Computed values

| crystal | case | method | remark | result |
|---|---|---|---|---|
| Ru(0001), with a quarter layer of O in hcp hollows (2×2) | N atom (bonded to 2 C and Mo, and to Ru of the surface; one of 2 alike) of intact adsorbed Mo(NMe2)4, coverage 0.99 per nm² | r2SCAN ΔSCF on r2SCAN+rVV10 geometries | its lab check passed, but had no case like this; partly dissociated, with a bond stretched by over 18% | BE(N 1s) relative to the Fermi edge with single-line experimental calibration 397.79 eV |
| α-cristobalite SiO2(101) with 4.9 Q³ silanols/nm² | N atom (in a molecule with no bond to the surface; bonded to 2 C and Sn) of intact adsorbed Sn(NMe2)4, 0.61 nm⁻² coverage | PBEsol ΔSCF on r2SCAN+rVV10 geometries | its lab check passed, but had no case like this | N 1s core ionization energy (relative to the vacuum level of the surface with no adsorbate, calibrated using one experimental peak) 404.40 eV |
| hydroxylated α-Al2O3(0001) (15.3 bridging OH/nm²) | N atom (in C9H17N2Zr; bonded to 2 C and Zr; one of 2 alike) of the adsorbed product of the step O-H* + ZrCp(NMe2)3 → O-Zr(C5H5)(NMe2)2* + HNMe2, 0.73 nm⁻² coverage | PBEsol ΔSCF on r2SCAN+rVV10 geometries | its lab check passed, but had no case like this; the product may have lower forms | N 1s core ionization energy (relative to the vacuum level of the surface with no adsorbate, calibrated using one experimental peak) 401.40 eV |
| hydroxyl-covered monoclinic HfO2(-111) with OH densities of 2.3 nm⁻² (terminal) and 2.3 nm⁻² (bridging) | N atom (in C6H18N3Zr; bonded to 2 C and Zr, and to Hf of the surface; one of 2 alike) of the adsorbed product of the step O-H* + Zr(NMe2)4 → O-Zr(NMe2)3* + HNMe2, 0.76 nm⁻² coverage | PBEsol ΔSCF on r2SCAN+rVV10 geometries | its lab check passed, but had no case like this; the product may have lower forms | N 1s core ionization energy (relative to the vacuum level of the surface with no adsorbate, calibrated using one experimental peak) 403.18 eV |
| (0001) face of beta-Si3N4 bearing 6.0 NH2 and 6.0 NH species per square nanometre | surface N atom (bonded to 2 H and Si, and to Hf of the adsorbate; donating an H bond to N; 0.1 Å above the adsorbate-free surface's top heavy atom; one of 2 alike) beside the adsorbed product of the step N-H* + N-HfCl3* → (N)2HfCl2* + HCl (earlier: HfCl4 binds at N-H and loses Cl as HCl), 0.67 nm⁻² coverage | PBEsol ΔSCF on r2SCAN+rVV10 geometries | its lab check passed, but had no case like this; the product may have lower forms | N 1s core ionization energy (relative to the vacuum level of the surface with no adsorbate, calibrated using one experimental peak) 402.58 eV; binding energy offset of the nitrogen 1s photoemission peak from the substrate's own peak 2.03 eV |
| (NH2 + H)/AlN(10-10) (one Al-NH2 bond per top Al, one N-H bond per top N) | surface N atom (bonded to 2 H and Al, and to Al of the adsorbate; donating 2 H bonds to N; level with the adsorbate-free surface's top heavy atom) beside the adsorbed product of the step N-AlMe(OiPr)* + NH3 → N-Al(NH2)(OiPr)* + CH4 (earlier: AlMe2(OiPr) monomer binds at N-H and loses Me as CH4), 1.08 nm⁻² coverage | PBEsol ΔSCF on r2SCAN+rVV10 geometries | its lab check passed, but had no case like this; the product may have lower forms | N 1s core ionization energy (relative to the vacuum level of the surface with no adsorbate, calibrated using one experimental peak) 402.64 eV; binding energy offset of the nitrogen 1s photoemission peak from the substrate's own peak 1.70 eV |
| adsorbate-free Mo (110) facet | N atom (bonded to C and N, and to Mo of the surface) of intact adsorbed 1,2,4-triazole, 0.89 nm⁻² coverage | r2SCAN ΔSCF on r2SCAN+rVV10 geometries | its lab check passed, but had no case like this | BE(N 1s) relative to the Fermi edge with single-line experimental calibration 398.71 eV |
| clean RuAl(110) surface | N atom (bonded to H and 2 C, and to Ru of the surface) of intact adsorbed HNEt2, 1.00 nm⁻² coverage | PBEsol ΔSCF on r2SCAN+rVV10 geometries | its lab check passed, but had no case like this | BE(N 1s) relative to the Fermi edge with single-line experimental calibration 400.14 eV |